Q: What does r2SCAN give for CuSc3O6 (P-1, no. 2)?
A: The volume per atom is 11.4 Å3/atom.

Task: estimate the r2SCAN+rVV10 result for CdSeO4 (Cmcm, no. 63).
Answer: density 5.07 g/cm^3, decomposition energy ΔE_d (compound minus competing phases) -31 meV atom⁻¹ and cohesion energy 3.60 eV atom⁻¹

Task: estimate the r2SCAN result for MgSiO3 (R32, no. 155).
Answer: ΔE_f -2.85 eV atom⁻¹
Experimentally, MgSiO3 (enstatite, Pbca) has a formation enthalpy of -1545.6 kJ/mol (298.15 K).

Task: estimate the HSE06 result for MgRu2O6 (P-31m, no. 162).
Answer: volume per atom 10.9 Å3/atom

Q: What does r2SCAN give for GaTi3N4 (R3m, no. 160)?
A: The ΔE_f is -1.51 eV atom⁻¹.

Q: What does r2SCAN give for B2O2S (P-1, no. 2)?
A: The magnetic moment per atom is 0.00 μB per atom.

Q: What does r2SCAN give for Na3AlRu2Si2O12 (I41/acd)?
A: The density is 4.17 g/cm^3, the decomposition energy ΔE_d (compound minus competing phases) is 61 meV atom⁻¹ and the cohesion energy is 5.29 eV atom⁻¹.

Q: What does r2SCAN+U give for MgNiZrO4 (P4/nmm, no. 129)?
A: The magnetic moment per atom is 0.00 μB per atom.

Task: estimate the r2SCAN+rVV10 result for Nb3As4 (Pnma, no. 62).
Answer: magnetic moment per atom 0.16 μB per atom

Q: What does r2SCAN give for LiAgFeNbO5 (C2, no. 5)?
A: The energy lowering from the most stable collinear to a spiral spin structure is 15.3 meV per magnetic atom, the spin-spiral rotation angle per unit length is 268 ° per nm, the real-space periodicity of the spiral magnetic order is 13 Å and the deviation from collinearity of the nearest mutually rotated spins in the spin spiral is 46 degrees.

Task: estimate the r2SCAN+U+rVV10 result for BiNi2TiO6 (R3, no. 146).
Answer: volume per atom 11.1 Å3/atom

Task: estimate the r2SCAN+rVV10 result for the (01-11) facet of SrCd2Sb2 (P-3m1, no. 164).
Answer: E_surf 0.47 J/m^2

Task: estimate the r2SCAN+rVV10 result for SnN2O6 (P2_1, no. 4).
Answer: calculated direct band gap 2.13 eV

Task: estimate the HSE06 result for CuZn2FeTe4 (I-42m, no. 121).
Answer: calculated band gap E_g 0.79 eV

Q: What does r2SCAN+rVV10 give for NbFe2 (P6_3/mmc, no. 194)?
A: The magnetic moment per atom is 1.45 μB per atom.

Task: estimate the r2SCAN+rVV10 result for YZrAsS5 (P21).
Answer: ΔE_f -1.45 eV atom⁻¹

Task: estimate the r2SCAN result for CaMnHf2Se6 (I4_1/amd, no. 141).
Answer: density 5.79 g/cm^3, decomposition energy ΔE_d (compound minus competing phases) 69 meV atom⁻¹ and cohesion energy 4.84 eV atom⁻¹

Task: estimate the r2SCAN+U result for Y12Cu11WO28 (P1, no. 1).
Answer: ΔE_f -2.67 eV atom⁻¹

Q: What does r2SCAN give for CaCo2Zn3 (P6/mmm, no. 191)?
A: The highest magnetic moment on any atom is 1.59 Bohr magnetons, the net magnetization is 0.00 T, the abs(P(E_F)) is 0.00 % and the energy of the lowest non-ferromagnetic order relative to the ferromagnetic state is -17 meV per magnetic atom.

Q: What does r2SCAN give for SrInRuO5 (C2/m, no. 12)?
A: The highest magnetic moment on any atom is 1.57 Bohr magnetons, the net magnetization is 0.00 T and the energy of the lowest non-ferromagnetic order relative to the ferromagnetic state is -17 meV per magnetic atom.

Q: What does PBEsol give for CuMg4Mo6N12 (P312, no. 149)?
A: The density is 6.60 g/cm^3, the decomposition energy ΔE_d (compound minus competing phases) is 103 meV atom⁻¹ and the electronic density of states at the Fermi level N(E_F) is 0.21 per eV per atom.

Q: What does r2SCAN+rVV10 give for Ti2Ni3Bi3 (C2/m, no. 12)?
A: The magnetic moment per atom is 0.00 μB per atom.

Q: What does r2SCAN give for FeCoPd2Pt2 (Amm2)?
A: The B_0 is 207 GPa.

Task: estimate the r2SCAN result for Fe2Al5Ge3 (P3m1, no. 156) (remark: the magnetic order is undecided).
Answer: magnetic moment per atom 0.13 μB per atom

Q: What does r2SCAN+rVV10 give for Te2Se2O3 (P2_12_12_1, no. 19)?
A: The volume per atom is 20.6 Å3/atom.

Q: What does r2SCAN+rVV10 give for Ba2(AsO4)F (Pbcm, no. 57)?
A: The volume per atom is 17.6 Å3/atom.

Task: estimate the r2SCAN+rVV10 result for TaCN3 (R-3, no. 148).
Answer: ΔE_f -0.53 eV atom⁻¹

Task: estimate the r2SCANh result for BaO (F-43m, no. 216).
Answer: magnetic moment per atom 0.00 μB per atom

Q: What does r2SCAN give for Cu2Zr2O5 (P-1)?
A: The magnetic moment per atom is 0.01 μB per atom.

Task: estimate the r2SCAN+rVV10 result for Li3In3Sn5 (P-42m, no. 111).
Answer: volume per atom 27.0 Å3/atom

Task: estimate the r2SCAN+rVV10 result for c-BP.
Answer: shear modulus G 174 GPa and E 390 GPa
In experiments on it, the shear modulus is 136 GPa and the Young's modulus is 324 GPa.

Q: What does r2SCAN+rVV10 give for CsCuTeS3 (P2_13, no. 198)?
A: The magnetic moment per atom is 0.00 μB per atom.